Simulation summary

LaScY₂O₆ (lanthanum scandium yttrium oxide) (#146), with the lattice vectors of LaScBi₂O₆ / PBE / static relative permittivity: 41.6